First-principles data

| Formula | Symmetry | System | Method | Surface energy σ [J m-2] |
|---|---|---|---|---|
| CuAsO₄ | #109 | (110) face, film thickness 6.7 Å | PBEsol | 0.5 |